crystal, symmetry, case, method, remark, result, experimental value
CuO2Br, -, "(11-20)-oriented slab, slab thickness of about 9 Å, indexed in the ordered cell, Cu atoms nearest the surface replaced with Ag", r²SCAN, -, E_vac − EF 5.6 eV, -
Y2NiF8, "C2/m, no. 12", "(001) face, thickness t = 8.6 Å", PBEsol, -, highest spin magnetic moment among all atomic sites 1.678 Bohr magnetons, -
YIrBi, "P-62m, no. 189", "(10-10) face, thickness t = 13.1 Å", MS0, doubtful: it includes the strain energy of another functional's geometry, E_surf 1.2 J m-2, -
MgSn7O8, Amm2, "sheet, 1 layer", SevenNet-0+D3(BJ) (machine-learned potential), -, energy of cleavage 0.4 J m-2, -
Ge4C, "R-3m, no. 166", -, PBEsol, -, formation enthalpy 0.5 eV atom⁻¹, -
Ca3V2O8, R-3m, -, revTPSS, doubtful: it includes the strain energy of another functional's geometry, formation enthalpy -2.8 eV atom⁻¹, "Ca3V2O8 (R3c): formation enthalpy -3777.9 kJ/mol, or -3.012 eV/atom (298 K)"
Li2ZnSi, "F-43m, no. 216", "(110) face, thickness t = 4.2 Å", optPBE-vdW, doubtful: it includes the strain energy of another functional's geometry, E_surf 0.7 J m-2, -
TaSn2SSe5, "Cm, no. 8", -, HSE06+D3(BJ), doubtful: it includes the strain energy of another functional's geometry, formation enthalpy -0.6 eV atom⁻¹, -
Mn6BGe2, "P-62m, no. 189", -, PBEsol, -, average DOS within approximately ±0.4 eV of the Fermi level 0.886 states/eV per atom; spin polarization near EF 45.11 %; highest spin magnetic moment among all atomic sites 2.399 Bohr magnetons, -
SrIrPdGa2, "P4/nmm, no. 129", -, r²SCAN, -, average volume per atom 19 A^3/atom, -
WNi3, "Pm-3n, no. 223", -, r²SCAN, -, formation enthalpy 0.0 eV atom⁻¹, -
Pt2CuGa, "I4/mmm, no. 139", "(100) face, thickness t = 7.9 Å", LDA, doubtful: it includes the strain energy of another functional's geometry, E_surf 2.3 J m-2, -
SrNiAl2, "R-3m, no. 166", "(11-20) face, thickness t = 12.5 Å", PBEsol, -, E_surf 1.2 J m-2, -
Sc4Ag2InAl, R-3m, -, r²SCAN, -, average DOS within approximately ±0.2 eV of the Fermi level 0.669 states/eV per atom, -
Lu2Pt10AsP, "I4/mmm, no. 139", -, PET-MAD-S 1.6 (machine-learned potential), -, average volume per atom 16 A^3/atom, -
BaCaCdSb2, Cmc21, -, r²SCAN, -, calculated largest Eg near the Fermi energy 0.639 eV; calculated HOMO-LUMO energy gap ΔEHL 0.639 eV, -
MnCr2TeO8, "Cmmm, no. 65", -, HISS, not the ground state, highest spin magnetic moment among all atomic sites 2.859 Bohr magnetons, -
Zr3N4, "R-3m, no. 166", "(11-20) face, thickness t = 5.1 Å", PBEsol, -, ionisation energy 3.2 eV, -
Mn2FeGa, "Fm-3m, no. 225", "(110) face, thickness t = 4.1 Å", LDA, -, average DOS within approximately ±0.2 eV of the Fermi level 0.960 states/eV per atom; spin polarization near EF -24.78 %; highest spin magnetic moment among all atomic sites 3.388 Bohr magnetons, -
hcp Co, -, "substitutional Ga atom (Ga_Co), 1 in every 36 substituted", SOGGA, -, average DOS within approximately ±0.4 eV of the Fermi level 1.000 states/eV per atom; spin polarization near EF -53.69 %; highest spin magnetic moment among all atomic sites 1.641 Bohr magnetons, -
LaNiCuSi2, -, "(100)-oriented slab, slab thickness of about 8 Å, indexed in the ordered cell, Cu atoms nearest the surface replaced with Zn", PBEsol, -, average DOS within approximately ±0.2 eV of the Fermi level 0.524 states/eV per atom, -
Co3Ni2O8, "C2/m, no. 12", -, MACE-MPA-0 (machine-learned potential), -, average volume per atom 10 A^3/atom, -
MoN, "P63/mmc, no. 194", "La substituting for Mo (La_Mo) (site 1 of 2), 1 in every 16 substituted", LDA, -, average DOS within approximately ±0.4 eV of the Fermi level 0.415 states/eV per atom, -
Zr2Si, P31m, "Ga substituting for Si (site 1 of 2), 1 in 9", r²SCAN, -, unit cell dimension a 7.398 Å; c-axis lattice parameter 3.783 Å; average of the 9 shortest interatomic distances from the doping site 2.808 Å; change in average atomic volume 0.475 %, -
Si2SSe3, "Cm, no. 8", "Sb substituting for Si (Sb_Si), x_Sb = 25%", r²SCAN+D3(BJ)-ATM, -, calculated largest Eg near the Fermi energy 1.279 eV; calculated HOMO-LUMO energy gap ΔEHL 0.353 eV, -
SrCa3Rh, "P-1, no. 2", "neutral Rh vacancy (V_Rh), cell size N_atoms = 30", HSE06, -, average DOS within approximately ±0.4 eV of the Fermi level 0.630 states/eV per atom, -
LaRhIn, P-62m, -, r²SCAN+D3(BJ), -, formation enthalpy -0.8 eV atom⁻¹, -
Sr2Bi3, Pnna, -, HSE06, doubtful: it includes the strain energy of another functional's geometry, formation enthalpy -0.8 eV atom⁻¹, -
KGaCr2O8, "C2/m, no. 12", "neutral Cr vacancy (V_Cr), cell size N_atoms = 36", r²SCAN, -, total magnetic moment per cell 2 Bohr magnetons; highest spin magnetic moment among all atomic sites 0.846 Bohr magnetons, -
Nb2Sn, "I4/mmm, no. 139", "(001) face, thickness t = 13.6 Å", HSE06, -, average DOS within approximately ±0.2 eV of the Fermi level 0.698 states/eV per atom, -
Hf4NO, P21/c, "(110) surface, 9.3 Å film", PBEsol, -, E_surf 2.4 J m-2, -
Sc4RuIr3, "I4/mmm, no. 139", "neutral Sc vacancy (V_Sc), 32-atom supercell, referenced to the pure elements", PBEsol, doubtful, E_f 5.1 eV, -